crystal, system, theory, remark, result
a-Si3N4 with an areal density of 4.3 per nm² for NH2 and 4.3 per nm² for NH, "reaction N-H* + SiCl4 → N-SiCl3* + HCl, 1.16 nm² supercell", r2SCAN+rVV10, its edge-sharing tetrahedra may be unusually reactive; one patch of a glass that a learned potential made; the slab has a lower form, Si–N bond length of the newly formed bond in the product 1.65 Å
α-cristobalite SiO2(101) with single silanols (one OH per surface Si) at 4.9 per nm², "reaction O-SiCl3* + NH3 → O-SiCl2(NH2)* + HCl (co-reactant's ligand exchange; following O-H* + SiCl4 → O-SiCl3* + HCl; the grafted Si is bonded to one O of the surface), 1.63 nm² surface cell", r2SCAN+rVV10, -, length of the newly formed Si-N bond in the product 1.70 Å; length of the newly formed H-O bond in the product 0.98 Å